With r²SCAN, we obtain for ScSrO (space group P2/m) a formation enthalpy of -2.1 eV per atom.

With r²SCAN, we obtain for MoMn3N4 (space group P-3m1) a formation enthalpy of -0.6 eV per atom.